With r2SCAN+rVV10, we obtain for ordered In0.25Ga0.25Al0.5Sb (space group I-4) a density of 4.98 g/cm³, an energy above competing phases of 7 meV/atom and a cohesive energy of 3.26 eV/atom.
With r2SCAN+rVV10, we obtain for BaLaThCu3Sb4 (space group P1) a density of 8.06 g/cm³, an energy above competing phases of 29 meV/atom and a cohesive energy of 4.46 eV/atom.
Calculations on Cu2In9N8 (space group I-4m2) with r²SCAN yield a density of 7.02 g/cm³, an energy above competing phases of 69 meV/atom, a cohesive energy of 3.58 eV/atom and a states at Fermi level of 0.15 per eV per atom.
Calculations on In2Te (space group P4/nmm) with r2SCAN+rVV10 yield a density of 6.78 g/cm³, an energy above competing phases of 110 meV/atom, a cohesive energy of 2.78 eV/atom and a states at Fermi level of 0.24 per eV per atom. As measured, In2Te (phase not stated) has a density of 6.47 g/cm³.
Calculations on ordered Na0.2Li0.8F (space group C2/m) with r²SCAN yield a density of 2.73 g/cm³, an energy above competing phases of 32 meV/atom and a cohesive energy of 4.27 eV/atom.
Calculations on CaAl2C2 (space group I4/mmm) with r²SCAN yield a density of 2.88 g/cm³, an energy above competing phases of 211 meV/atom and a cohesive energy of 5.04 eV/atom.
Calculations on CuVMoO6 (space group C2) with r²SCAN yield a density of 5.20 g/cm³, an energy above competing phases of 36 meV/atom and a cohesive energy of 5.43 eV/atom.
Calculations on ScHf3N4 (space group Pm-3m) with r²SCAN yield a density of 11.53 g/cm³, an energy above competing phases of 12 meV/atom and a states at Fermi level of 0.25 per eV per atom.
With r²SCAN, we obtain for HfTaB4 (space group P6/mmm) a density of 11.77 g/cm³, an energy above competing phases of 22 meV/atom, a cohesive energy of 7.39 eV/atom and a states at Fermi level of 0.21 per eV per atom.
Calculations on HgCdTe2 (space group P213) with r²SCAN yield a density of 7.36 g/cm³, an energy above competing phases of 74 meV/atom and a cohesive energy of 1.83 eV/atom.
Calculations on Y4As3Se (space group Pm-3m) with r2SCAN+rVV10 yield a density of 5.65 g/cm³, an energy above competing phases of 7 meV/atom, a cohesive energy of 5.60 eV/atom and a states at Fermi level of 0.20 per eV per atom.
With r²SCAN, we obtain for CsSnBi (space group C222_1) a density of 5.84 g/cm³, an energy above competing phases of -11 meV/atom and a cohesive energy of 2.46 eV/atom.
With r²SCAN, we obtain for Na4Li8Sn3Sb (space group I4/mmm) a density of 3.20 g/cm³, an energy above competing phases of 31 meV/atom, a cohesive energy of 2.25 eV/atom and a states at Fermi level of 0.32 per eV per atom.
With r²SCAN, we obtain for ZrCoAs (space group F-43m) a density of 7.66 g/cm³, an energy above competing phases of -3 meV/atom and a cohesive energy of 5.30 eV/atom.
With r2SCAN+rVV10, we obtain for Cd2SbAs (space group P212121) a density of 6.70 g/cm³, an energy above competing phases of 16 meV/atom and a cohesive energy of 2.23 eV/atom.
Calculations on HfTi2B6 (space group R-3m) with r2SCAN+rVV10 yield a density of 6.97 g/cm³, an energy above competing phases of 25 meV/atom, a cohesive energy of 7.13 eV/atom and a states at Fermi level of 0.11 per eV per atom.
Calculations on TaWMo2 (space group Fm-3m) with r²SCAN yield a density of 14.30 g/cm³, an energy above competing phases of 2 meV/atom, a cohesive energy of 6.94 eV/atom and a states at Fermi level of 0.47 per eV per atom.
Calculations on Ce2CH2 (space group P-3m1) with r2SCAN+D4 yield a density of 6.37 g/cm³ and a states at Fermi level of 0.788 per eV per atom.
Calculations on ordered Hf0.125Zr0.875N (space group Fm-3m) with r²SCAN yield a density of 8.04 g/cm³, an energy above competing phases of 24 meV/atom, a cohesive energy of 7.21 eV/atom and a states at Fermi level of 0.31 per eV per atom.
Calculations on WAl2C2 (space group P63/mmc) with HSE06 yield a density of 7.80 g/cm³ and an energy above competing phases of 195 meV/atom.
With r2SCAN+rVV10, we obtain for MgIn2SnAs4 (space group I-42m) a density of 5.03 g/cm³, an energy above competing phases of 0 meV/atom and a cohesive energy of 3.23 eV/atom.
Calculations on barium monogermanide (BaGe) (space group Cmcm) with r²SCAN yield a density of 5.27 g/cm³, an energy above competing phases of -30 meV/atom, a cohesive energy of 3.68 eV/atom and a states at Fermi level of 0.23 per eV per atom.
With r²SCAN, we obtain for Mg2Zr2(TeO6)(BO3)2 (space group R3) a density of 4.70 g/cm³ and a cohesive energy of 6.06 eV/atom.
Calculations on La2AcTa3O12 (space group Cmc2_1) with r²SCAN yield a density of 8.24 g/cm³, an energy above competing phases of 4 meV/atom and a cohesive energy of 7.37 eV/atom.